Calculated properties

* Ta$_{3}$Mn$_{3}$Co$_{3}$Al$_{2}$Ga (space group #44): MACE-MPA-0 (machine-learned potential) E$_{f}$ -0.4 eV atom⁻¹